Simulation summary

Q: What does r2SCAN give for Ag11AuSn4 in Pm, No. 6 (dopants on nearby sites)?
A: The shortest Au···Au pair distance d_min is 3.114 angstrom.

Q: What does r2SCAN give for Cd3Zn13Au2Se12Te6 in P1, No. 1 (two widely spaced dopants)?
A: The shortest Au···Au pair distance d_min is 5.586 angstrom.